ωB97M-V//ωB97X-D3(BJ) predicts that gaseous Mn(MeCp) (name: (methylcyclopentadienyl)manganese) has a ground-state spin multiplicity (2S + 1) of 7.
HSE06 hybrid DFT gives a Zr interstitial in c-Si (charge +2, spin 1, about C3v symmetry, nucleus: Si with 4 Si at 2.35 to 2.36 Å, 4.54 Å from the atom with the most spin, mean of 6 alike) (remark: the isotropic part lacks core polarization) a Si-29 contact hyperfine constant of -7.26 MHz and a b(²⁹Si) (A∥ = a + 2b) of -0.23 MHz.
r2SCAN+rVV10 gives a C atom (in C4H14N3Sn; bonded to 3 H and N; one of 4 alike) of the adsorbed product of the step O-Sn(NMe2)3* + NH3 → O-Sn(NH2)(NMe2)2* + HNMe2 (earlier: Sn(NMe2)4 binds at O-H and loses NMe2 as HNMe2) on (101)-oriented α-cristobalite SiO2 with a single-silanol surface concentration of 4.9 × 10¹⁴ cm⁻² (coverage 0.61 × 10¹⁴ cm⁻²) (remark: the product may have lower forms) a smallest bonded C–H distance of 1.09 Å, a d_max(C–H) of 1.10 Å, a length of the C–N bond of 1.46 Å and a height above the topmost non-hydrogen atom of the adsorbate-free surface of 2.2 Å.
harmonic transition-state theory on r2SCAN+rVV10//rev-vdW-DF2 predicts that the reaction CH3N* → CH3* + N* on Al/Sc-terminated Al3Sc(111) (remark: the same calculation in rev-vdW-DF2 missed its lab check on barriers) has a log10 kf(200 °C) in s⁻¹ of -7.2, a log10 kf(300 °C) in s⁻¹ of -3.4, a log10 kf(400 °C) in s⁻¹ of -0.7 and a log₁₀(k_−1/s⁻¹), reverse step, per site with θ = 1 for each reacting adsorbate, T = 300 °C of -2.1.
PBE0-D3(BJ)//ωB97X-D3(BJ) gives the dissociation of gaseous TaCl5(C2H4) into TaCl5 and C2H4 (remark: not checked against measurements) an energy required to break the bond at T = 0 K of 0.31 eV.
B2GP-PLYP-D3(BJ)//ωB97X-D3(BJ) gives gaseous Fe(C2H4)(CO)3 (name: tricarbonyl(ethylene)iron) (remark: not checked against measurements; a ground state's spin is unsure; spin-contaminated) a VIE of 7.35 eV, an AIE of 6.82 eV, an electron affinity (vertical) of 0.72 eV and an AEA of 2.03 eV.
ωB97M-V//ωB97X-D3(BJ) predicts that O atom elimination from MoO2FCl upon gas-phase electron capture to leave the MoOFCl⁻ anion (remark: not checked against measurements; unsure, as CCSD(T) disagrees) has a thermochemical onset at 0 K of 3.92 eV.
ωB97M-V//ωB97X-D3(BJ) gives the gas-phase dissociation Rh(Me-amd)2⁻ → Rh(Me-amd)⁻ + Me-amd (Me-amd: N,N'-dimethylacetamidinato) (remark: not checked against measurements; a ground state's spin is unsure) a ΔE of dissociation at 0 K of 4.18 eV.
B2GP-PLYP-D3(BJ)//ωB97X-D3(BJ) gives the gas-phase dissociative electron attachment e⁻ + LaCp3 → LaCp2⁻ + Cp (remark: not checked against measurements; a ground state's spin is unsure) a thermochemical onset at 0 K of 3.99 eV.
B2GP-PLYP-D3(BJ)//ωB97X-D3(BJ) predicts that electron-impact ion-pair formation from gas-phase AlCl2Br giving AlClBr⁺ and Cl⁻ (remark: not checked against measurements) has a thermochemical onset at 0 K of 9.00 eV.
ωB97M-V//ωB97X-D3(BJ) predicts that gaseous C7H8N (SMILES Cc1ccc([NH])cc1) (remark: not checked against measurements) has an AIE of 7.55 eV.
scalar-relativistic PBE0 gives an isolated pair of neutral Ge and Rb atoms (lowest electronic state found, classical scattering by the repulsive part of the potential, by centre-of-mass energy) (remark: not checked against measurements) an elastic momentum-transfer cross section Qm at 100 eV of 4.42 Å², an elastic momentum-transfer cross section Qm at 300 eV of 2.63 Å², an elastic momentum-transfer cross section Qm at 1000 eV of 1.42 Å² and an elastic momentum-transfer cross section Qm at 3000 eV of 0.747 Å².
GGA-PBEsol gives the band of the bend of OH bonded to two Hf (the highest in wavenumber of 5 such; one mode per cell) at the reacting site after the step O-HfCl3* + H2O → O-HfCl2(OH)* + HCl (earlier: HfCl4 binds at O-H and loses Cl as HCl) on hydroxylated m-HfO2(-111) surface (OH coverage: 2.3 nm⁻² terminal, 2.3 nm⁻² bridging) (1.3 nm² per periodic cell) (remark: not checked against measurements; the product may have lower forms) an IR intensity per cell with the field normal to the surface of 52 km/mol.
r2SCAN meta-GGA predicts that Al0.67Sc0.33N in the flat-layer P6_3/mmc-type hexagonal structure (planarity imposed), 8.33% of cation sites occupied by Ga (epitaxially strained to the (0001) plane of the wurtzite phase at -2% biaxial strain, single Al28Sc16Ga4N48 SQS) (remark: not checked against measurements) has a unit-cell dimension a of 3.203 Å and a cell length c of 4.670 Å.
rev-vdW-DF2 predicts that the decomposition of surface-bound CH3CH2C(O)CHCHC to surface-bound CH3CHC(O)CHCHC and hydrogen adatom on Rh(211) (remark: this method missed its lab check) has an activation energy (Ea) relative to the adsorbed reactant state of 0.45 eV.
HSE06 on r2SCAN geometries predicts that an extra Mg atom in amorphous Ta2O5 (charge +2, mean over cells) (remark: not checked against measurements; a learned potential made the glass) has a migration barrier over 10 Å from the lowest-energy site of 1.75 eV.